First-principles data

According to optB86b-vdW on r²SCAN geometries, dissolved Ca in Ti2N (space group P42/mnm) (rich limits set by the pure elements or spontaneous vacancies, ignoring other compounds) (remark: the same calculation in r2SCAN missed its lab check) has a Q (V_Ti mechanism, equilibrium, Ti-rich, from the most stable site) of 5.89 eV and a Q (V_Ti mechanism, equilibrium, N-rich, from the most stable site) of 3.72 eV.

According to RPBE on r²SCAN geometries, Ru dissolved in titanium disilicide (TiSi<sub>2</sub>) (space group Cmcm) (Δμ<sub>i</sub> ≤ 0 and vacancy E<sub>f</sub> ≥ 0 as the only bounds on the rich limits, no limits from other compounds) (remark: the same calculation in r2SCAN missed its lab check; this route is in doubt) has a Q (V_Ti mechanism, equilibrium, Ti-rich, from the most stable site) of 8.69 eV and a Q (V_Ti mechanism, equilibrium, Si-rich, from the most stable site) of 5.24 eV.

According to optB86b-vdW on r²SCAN geometries, V dissolved in pentatitanium trisilicide (Ti<sub>5</sub>Si<sub>3</sub>) (space group P6<sub>3</sub>/mcm) (Δμ<sub>i</sub> ≤ 0 and vacancy E<sub>f</sub> ≥ 0 as the only bounds on the rich limits, no limits from other compounds) (remark: the same calculation in r2SCAN missed its lab check) has a Q (V_Ti mechanism, equilibrium, Ti-rich, from the most stable site) of 5.82 eV and a Q (V_Ti mechanism, equilibrium, Si-rich, from the most stable site) of 4.58 eV.

According to r2SCAN, Zr dissolved in titanium monosilicide (TiSi) (space group Pnma) (Δμ<sub>i</sub> ≤ 0 and vacancy E<sub>f</sub> ≥ 0 as the only bounds on the rich limits, no limits from other compounds) (remark: this method missed its lab check) has a Q (V_Ti mechanism, equilibrium, Ti-rich, from the most stable site) of 6.85 eV and a Q (V_Ti mechanism, equilibrium, Si-rich, from the most stable site) of 5.24 eV.